Calculated properties

isolated Hf adatom on Al(110)
functional: r²SCAN+rVV10
remark: the adatom is metastable, as it's lower once it enters or rearranges the surface
shortest interatomic distance to Al at the equilibrium adsorption site (lowest in energy): 2.72 Å
perpendicular height over the clean surface's highest atom, in the most favorable site: 1.42 Å
net Bader charge at the lowest-energy adsorption site: 0.29 e
magnitude of the adatom's Hirshfeld magnetic moment (spin only) at the lowest-energy site: 0.00 μ_B